Simulation summary

DFT-PBEsol run on orthorhombic Ba3TaN3 in Cmcm finished: computed smallest direct gap = 0.372 eV
MN15-L run on orthorhombic InAl3As4 in Pmm2 finished: computed smallest direct gap = 1.637 eV